First-principles data

When hexagonal molybdenum monophosphide (MoP) (#187) (spin-orbit: if heavy) is calculated with r2SCAN, the minimum over directions of the phonon-limited resistivity ρ at room temperature (r2SCAN, with SOC correction if any) is 9.09 μΩ·cm, the resistivity anisotropy ρ_max/ρ_min (r2SCAN, with any spin-orbit correction) is 1.38, the r2SCAN Ziman electron-phonon resistivity at 77 K, SOC-corrected where applicable is 0.96 μΩ·cm, the r2SCAN phonon-limited temperature coefficient of resistivity α at room temperature with any correction for spin-orbit coupling is 0.411 % per K, the Drude relaxation time at room temperature (r2SCAN, with any spin-orbit correction) is 14.5 fs and the r2SCAN plasma energy including any spin-orbit correction is 5.51 eV.
When tetragonal intermetallic NiZnGa4 (#123) (spin-orbit: if heavy) is calculated with r2SCAN, the minimum over directions of the phonon-limited resistivity ρ at room temperature (r2SCAN, with SOC correction if any) is 12.66 μΩ·cm, the resistivity anisotropy ρ_max/ρ_min (r2SCAN, with any spin-orbit correction) is 1.98, the r2SCAN Ziman electron-phonon resistivity at 77 K, SOC-corrected where applicable is 2.84 μΩ·cm, the r2SCAN phonon-limited temperature coefficient of resistivity α at room temperature with any correction for spin-orbit coupling is 0.351 % per K, the Drude relaxation time at room temperature (r2SCAN, with any spin-orbit correction) is 7.2 fs and the r2SCAN plasma energy including any spin-orbit correction is 6.69 eV.
We ran r2SCAN on Ti2B2C (Cmcm) and found that its minimum over directions of the phonon-limited resistivity ρ at room temperature (r2SCAN, with SOC correction if any) is 9.25 μΩ·cm.
We ran r2SCAN on zirconium sulfocarbide MAX phase (#194) (spin-orbit: if heavy) and found that its minimum over directions of the phonon-limited resistivity ρ at room temperature (r2SCAN, with SOC correction if any) is 13.27 μΩ·cm, its resistivity anisotropy ρ_max/ρ_min (r2SCAN, with any spin-orbit correction) is 2.08, its r2SCAN Ziman electron-phonon resistivity at 77 K, SOC-corrected where applicable is 1.31 μΩ·cm, its r2SCAN phonon-limited temperature coefficient of resistivity α at room temperature with any correction for spin-orbit coupling is 0.435 % per K, its Drude relaxation time at room temperature (r2SCAN, with any spin-orbit correction) is 28.6 fs and its r2SCAN plasma energy including any spin-orbit correction is 3.27 eV.